Formula & Space group & Case & Functional & Remark & Theoretical band gap (from the highest filled to the lowest empty level, so zero if the guest adds carriers, at 12.5% tensile strain) [eV] & Theoretical band gap (from the highest filled to the lowest empty level, so zero if the guest adds carriers, at 12.8% tensile strain) [eV] \\
\hline
Si & Fd-3m, No. 227 & ordered alloy with carbon at a site fraction x = 1/32 on the silicon sublattice, Si31C (I-43m), uncharged cell, stretched in the [111] direction with all other strains free to relax & r2SCAN & on a k-mesh that may miss the band edges & 0.00 & 0.00 \\